Simulation summary

Q: What does transition-state theory on ωB97M-V//r²SCAN+rVV10 give for the reaction O-H* + AlCl3 → O-AlCl2* + HCl on amorphous SiO₂ surface with an OH density of 4.1 nm⁻² (1.45 nm² periodic slab, gas held at 10 Pa) (remark: r2SCAN+rVV10 missed its lab check on sticking probabilities; one patch of a glass that a learned potential made; the adsorbed and transition states count from slightly different forms of the surface; the slab has a lower form)?
A: The log10 of the net turnover frequency in s⁻¹ at 150 °C, neglecting competing reactions is 3.9, the log10 of the net turnover frequency in s⁻¹ at 250 °C, neglecting competing reactions is 4.3, the log10 of the net turnover frequency in s⁻¹ at 350 °C, neglecting competing reactions is 4.3 and the log10 of the net turnover frequency in s⁻¹ at 450 °C, neglecting competing reactions is 4.2.